First-principles data

[r2SCAN, for the best-conducting or the mean polarisation] BaCaPd (P21/c, no. 14): Epl of the lowest plasmon mode (best-conducting or average polarization) = 8.56 eV
[r2SCAN+rVV10, for the best-conducting or the mean polarisation] Sc2N (Fd-3m, no. 227) (remark: above a zero of ε1 at 0.70 eV that is too damped to count): Epl of the lowest plasmon mode (best-conducting or average polarization) = 12.27 eV
[r2SCAN, for the best-conducting or the mean polarisation] ZrMo7 (P4/mmm, no. 123): Epl of the lowest plasmon mode (best-conducting or average polarization) = 11.14 eV
[r2SCAN, for the best-conducting or the mean polarisation] CaSc3Ni8 (R3m, no. 160): Epl of the lowest plasmon mode (best-conducting or average polarization) = 9.78 eV
[r2SCAN+rVV10, for the best-conducting or the mean polarisation] LaTlSn2 (P4/mmm, no. 123): Epl of the lowest plasmon mode (best-conducting or average polarization) = 11.97 eV
[r2SCAN, for the best-conducting or the mean polarisation] Hf2NbTc3 (P4/mmm, no. 123) (remark: above a zero of ε1 at 1.54 eV that is too damped to count): Epl of the lowest plasmon mode (best-conducting or average polarization) = 11.99 eV
[r2SCAN, for the best-conducting or the mean polarisation] Fe5Co4Ge (C2/m, no. 12) (remark: above a zero of ε1 at 6.71 eV that is too damped to count): Epl of the lowest plasmon mode (best-conducting or average polarization) = 16.52 eV
[r2SCAN, for the best-conducting or the mean polarisation] ThRhSn (P-62m, no. 189), wavelength: 633, thickness: 10 (remark: above a zero of ε1 at 0.49 eV that is too damped to count): Epl of the lowest plasmon mode (best-conducting or average polarization) = 14.40 eV